Compound & Space group & System & Theory & Remark & Result & lab value \\
\hline
cubic Rb$_2$CrF$_6$ & Fm$\bar{3}$m & neutral interstitial rubidium, 36 atoms per supercell & optB88-vdW & - & DOS within ~0.4 eV of E$_F$ 0.437 states/eV per atom; degree of spin polarisation around E$_F$ 100 %; cell spin magnetic moment 9 μB; highest spin moment of any atom 2.157 μB & - \\
NiNb$_2$S$_4$Se$_2$ & - & two-dimensional structure & PBEsol & - & DOS within ~0.4 eV of E$_F$ 0.203 states/eV per atom & - \\
Co2ZnAl3 & P4/mmm & (101) surface, 5.5 Å film & LDA & - & DOS within ~0.2 eV of E$_F$ 0.795 states/eV per atom; highest spin moment of any atom 0.000 μB & - \\
tetragonal IrCoNi$_2$Al$_4$ & I4mm & - & r2SCAN & - & a-axis length 4.003 Å; unit cell dimension c 12.14 Å & - \\
PbHg4Se5 & Imm2 & (100) surface, 6.6 Å film & HSE06 & - & theoretical E$_g$ 1.44 eV & - \\
orthorhombic Y$_4$SeS$_3$ & Cmmm & - & LDA & - & DOS within ~0.4 eV of E$_F$ 0.418 states/eV per atom & - \\
La4Se3S5 & P1 & - & HSE06 & - & LaSe$_2$–LaS$_2$ mixing energy (P21/c endmembers as reference) 12.62 meV per atom & - \\
MgLa2GeO6 & R-3 & Y substituting for La, 1 in 8 & HSE06 & - & theoretical widest gap in the density of states around E$_F$ 6.173 eV; theoretical energy separation between the highest filled and lowest empty states 6.173 eV & - \\
HfAu4Zn3 & Cmmm & - & SCAN & - & theoretical E$_g$ 0.00 eV & - \\
Se & C2221 & - & TASK & - & theoretical E$_g$ 1.46 eV & Se (grey (trigonal), P3121): band gap 1.8 eV \\
monoclinic Mo$_4$SSe$_2$Te$_5$ & Cm & bromine dopant on a selenium site (site 2 of 2), 1-in-4 replacement & LDA & - & theoretical widest gap in the density of states around E$_F$ 0.486 eV; theoretical energy separation between the highest filled and lowest empty states 0.000 eV & - \\
Tl2Se3 & P-1 & As substituting for Se (site 2 of 2), 1 in 18 & PBEsol & - & a-axis length 6.271 Å; b lattice parameter 6.904 Å; unit cell dimension c 7.302 Å; doped-site bond distance d$_{avg}$, averaged over the 2 nearest neighbours 2.400 Å; volume change per atom 0.640 % & - \\
orthorhombic Mg$_2$AgGa$_8$ & Cmmm & tin dopant on a gallium site (site 3 of 3), 1-in-24 replacement & PBEsol & - & DOS within ~0.4 eV of E$_F$ 0.361 states/eV per atom & - \\
rhombohedral Hf$_3$NbMo$_2$N$_6$ & R3 & - & HSE12s & - & DOS within ~0.4 eV of E$_F$ 0.222 states/eV per atom & - \\
Cu3AgCd2Ge2S2Te6 & P1 & - & WC & doubtful: it includes the strain energy of another functional's geometry & Cu$_2$CdGeSTe$_3$–Ag$_2$CdGeSTe$_3$ mixing energy (Cm endmembers as reference) 2.598 meV per atom & - \\
orthorhombic CdSiAsP & I2$_1$2$_1$2$_1$ & - & r2SCAN+D4 & - & electron effective mass 0.29 m0 & - \\
trigonal Hf$_2$SnSe$_6$ & P$\bar{3}$1m & two-dimensional structure, thickness of 2 layers & r2SCAN+D3(BJ) & - & valence band maximum below the vacuum level 6.12 eV & - \\
SrPt2Zn3 & P6/mmm & neutral O interstitial, 36-atom cell & r2SCAN & - & DOS within ~0.4 eV of E$_F$ 0.316 states/eV per atom & - \\
AgF2 & I4/mcm & (101) surface, 6.1 Å film & r2SCAN & - & E$_{surf}$ 0.35 J m-2 & - \\
CsOsNO3 & Pnma & P substituting for O (3-fold site), 1 in 12 & r2SCAN+D3(BJ)-ATM & - & cell spin magnetic moment 1 μB; highest spin moment of any atom 0.412 μB & - \\
monoclinic BiInTe$_3$ & P2$_1$/m & two-dimensional structure, 1-layer slab & rVV10 & - & cleavage energy E$_{cl}$ 0.25 J m-2 & - \\
triclinic La$_2$CoNiO$_5$ & P$\bar{1}$ & - & r2SCAN & - & highest spin moment of any atom 2.465 μB & - \\
Hf5CN4 & C2/m & (110) surface, 6.0 Å film & r2SCAN+SOC & - & electron work function 3.48 eV & - \\
tetragonal Pt$_3$Al & I4/mcm & lead dopant on an aluminum site, 1-in-8 replacement & optB88-vdW & doubtful: it includes the strain energy of another functional's geometry & ΔE$_{sub}$ 3.42 eV & - \\
monoclinic PdGeBi & C2/m & (100)-oriented surface, 4.4 Å thick & r2SCAN & - & DOS within ~0.2 eV of E$_F$ 0.474 states/eV per atom & - \\
tetragonal BeCN$_2$ & I$\bar{4}$2d & - & r2SCAN & - & atomic volume 9.4 Å^3/atom & - \\
cubic AuInSn & F$\bar{4}$3m & (110)-oriented surface, 9.3 Å thick & r2SCAN & - & mean distance to the closest neighbouring atom 2.819 Å; vertical distance between the film's topmost and bottommost nuclei 7.355 Å; shortest interatomic distance 2.757 Å & - \\
monoclinic NiAu$_2$Zn$_2$ & C2/m & - & r2SCAN & - & DOS within ~0.2 eV of E$_F$ 0.410 states/eV per atom & - \\
orthorhombic MgY$_3$Ir$_3$Zn$_2$ & Amm2 & - & r2SCAN+SOC & doubtful: it includes the strain energy of another functional's geometry & formation energy -0.71 eV per atom & - \\
Mg2V3O8 & C2/m & - & PBEsol & - & DOS within ~0.4 eV of E$_F$ 0.368 states/eV per atom; degree of spin polarisation around E$_F$ 48.86 %; highest spin moment of any atom 0.677 μB & - \\
rhombohedral Li$_3$In$_2$ & R$\bar{3}$m & (10$\bar{1}$1)-oriented surface, 7.8 Å thick & AM05 & - & theoretical E$_g$ 0.00 eV & - \\
monoclinic Au$_3$Cu$_8$ & C2/m & - & r2SCAN & - & a-axis length 8.376 Å; b lattice parameter 3.719 Å; unit cell dimension c 9.669 Å & - \\